DFT results

At the GGA-PBE level, a Sb atom occupying a Sn lattice site in trigonal ordered Sn0.5Si1.5GeC (P3m1, no. 156) (on 1 of 4 sublattice sites) shows a mean density of states in a window of roughly ±0.4 eV centred on E_F of 0.169 states/eV per atom.
According to r²SCAN, a Mo atom occupying a Hf lattice site (site 2 of 2) in monoclinic ordered Hf0.6Zr0.4N (C2/m, no. 12) (on 1 of 9 sublattice sites) has a mean density of states in a window of roughly ±0.4 eV centred on E_F of 0.265 states/eV per atom.
According to r²SCAN, a Sc atom occupying a W lattice site (site 1 of 3) in trigonal WSiC2 (P3m1, no. 156) (doped with 8.33% scandium) has a mean density of states in a window of roughly ±0.4 eV centred on E_F of 0.308 states/eV per atom.
At the LDA level, Sn3PbGe2Si2 (Fmm2) shows a mean density of states in a window of roughly ±0.4 eV centred on E_F of 0.153 states/eV per atom and a mixing energy relative to Sn2GeSi and Pb2GeSi in the Pmm2 structure of 13.01 meV atom⁻¹.
At the r²SCAN level, Ba2TiRuO6 (P4/mmm) shows a mean density of states in a window of roughly ±0.4 eV centred on E_F of 0.389 states/eV per atom, a shear modulus (VRH average) of 108.9 GPa, an E_VRH of 272.9 GPa, an elastic tensor component C11 of 320.8 GPa, an elastic tensor component C12 of 97.80 GPa and an elastic tensor component C13 of 122.1 GPa.
At the AM05 level, tetragonal NbHfZr2O8 (I-42m, no. 121) (remark: doubtful) shows a mean density of states in a window of roughly ±0.4 eV centred on E_F of 0.338 states/eV per atom.
At the rev-vdW-DF2 level, tetragonal FeSe (P4/nmm, no. 129) (ε_biaxial = -1.5%, strain plane (001)) (remark: doubtful) shows a mean density of states in a window of roughly ±0.4 eV centred on E_F of 0.844 states/eV per atom.
According to GGA-PBE, a neutral C vacancy in TiNbCN (P4/mmm) (32-atom cell) has a mean density of states in a window of roughly ±0.4 eV centred on E_F of 0.419 states/eV per atom.
At the LDA level, In substituting for Bi in Au4PbBi (I-4m2) (under -0.8% of biaxial strain in the (001) plane, 1 in 4) shows a mean density of states in a window of roughly ±0.4 eV centred on E_F of 0.316 states/eV per atom.
At the GGA-PBEsol level, rock-salt VC shows a mean density of states in a window of roughly ±0.4 eV centred on E_F of 0.543 states/eV per atom.
According to r²SCAN+D4, a neutral Ag-site vacancy (next to 8 Ag, 1 Bi, 1 Ga and 2 In) in trigonal BiGaInAg9 (P3, no. 143) (36 atoms per supercell) has a mean density of states in a window of roughly ±0.4 eV centred on E_F of 0.309 states/eV per atom.
At the LDA level, TaNbMo2C2 (P3m1) shows a mean density of states in a window of roughly ±0.4 eV centred on E_F of 0.407 states/eV per atom.
At the GGA-PBEsol level, a substitutional Zn dopant in bcc Mo (on 1 of 32 sublattice sites) shows a mean density of states in a window of roughly ±0.4 eV centred on E_F of 0.636 states/eV per atom.
At the GGA-PBEsol level, a Li atom occupying an Ag lattice site in L12 Au3Ag (on 1 of 8 sublattice sites) shows a mean density of states in a window of roughly ±0.4 eV centred on E_F of 0.289 states/eV per atom.
At the GGA-PBEsol level, monoclinic Ni2RhPt2Ru (C2, no. 5) shows a mean density of states in a window of roughly ±0.4 eV centred on E_F of 1.553 states/eV per atom, a spin polarization ratio near the Fermi energy of -5.16 %, a maximum spin magnetic moment on a single atom of 0.306 μ_B and a mixing energy relative to RuRh3Ni2 and RuPt3Ni2 in the C2/m structure of -10.67 meV atom⁻¹.
According to GGA-PBEsol, neutral antisite Si on the Ni sublattice in cubic NiTaSi (F-43m, no. 216) (24 atoms per supercell) has a mean density of states in a window of roughly ±0.4 eV centred on E_F of 0.562 states/eV per atom.
According to GGA-PBE, delta-SnAu has a mean density of states in a window of roughly ±0.4 eV centred on E_F of 0.343 states/eV per atom.
At the revTPSS level, monoclinic ordered Hf1.5Zr2.5CN3 (Pm, no. 6) shows a mean density of states in a window of roughly ±0.4 eV centred on E_F of 0.278 states/eV per atom.
At the GGA-PBE level, an Al atom occupying a Si lattice site (site 4 of 6) in triclinic ordered Sn0.25Ge0.375Si0.375 (P1, no. 1) (on 1 of 12 sublattice sites) shows a mean density of states in a window of roughly ±0.4 eV centred on E_F of 0.117 states/eV per atom.
At the optB88-vdW level, neutral antisite Nb on the Te sublattice (site 2 of 4) in monoclinic NbTa2Se2Te4 (Cm, no. 8) (27 atoms per supercell) shows a mean density of states in a window of roughly ±0.4 eV centred on E_F of 0.469 states/eV per atom.
According to GGA-PBEsol, cubic Fe (Fm-3m, no. 225) has a mean density of states in a window of roughly ±0.4 eV centred on E_F of 1.616 states/eV per atom and a maximum spin magnetic moment on a single atom of 0.003 μ_B. When Fe (γ (fcc)) is measured, the ordered moment is 0.7 μB (for Fe, precipitates in fcc copper, 1.5-4.6 K, neutron diffraction).
According to r²SCAN, a S atom occupying a N lattice site (site 3 of 4) in trigonal ordered W0.5Mo0.5N (P3m1, no. 156) (on 1 of 16 sublattice sites) has a mean density of states in a window of roughly ±0.4 eV centred on E_F of 0.388 states/eV per atom.
At the GGA-PBE level, PdPt3Al3Ge (P1) shows a mean density of states in a window of roughly ±0.4 eV centred on E_F of 0.234 states/eV per atom.
At the PBE+D3(BJ) level, a Pb atom occupying a Mg lattice site in triclinic Al4Mg (P-1, no. 2) (on 1 of 7 sublattice sites) shows a mean density of states in a window of roughly ±0.4 eV centred on E_F of 0.392 states/eV per atom.